First-principles data

r2SCAN with HSE06 band edges run on ordered BeGeAs1.5P0.5 (C2), substitutional Li impurity at the Be site, at the allowed chemical potentials that minimize its formation energy finished: defect formation energy at mid-gap = 0.73 eV
r2SCAN+rVV10 with HSE06 band edges run on SnHfS3 (Pnma), missing S atom, 4c site at fractional coordinates (0.27, 0.25, 0.22), growth optimized for forming this defect (remark: further charges may be stable) finished: defect formation energy at mid-gap = 1.67 eV
r2SCAN with HSE06 band edges run on La2NBr2F (Ibam), substitutional Er impurity at the La site, at the allowed chemical potentials that minimize its formation energy finished: defect formation energy at mid-gap = 0.46 eV
r2SCAN with HSE06 band edges run on Ca3HfZr2N6 (C2/m), Al on Hf's site, in the growth that favours it most finished: defect formation energy at mid-gap = 2.42 eV